{"compound": "wurtzite GaN", "space_group": "P6_3mc, #186", "system": "Fe_Ga–V_N, charge +2, spin 2, about Cs symmetry, nucleus: Ga with 4 N at 1.94 to 1.96 Å, 3.2 Å from the atom with the most spin, mean of 2 alike", "method": "PBEsol on HSE06 geometries", "remark": "the sign means little, as η is near 1", "⁶⁹Ga quadrupole coupling constant [MHz]": 4.66}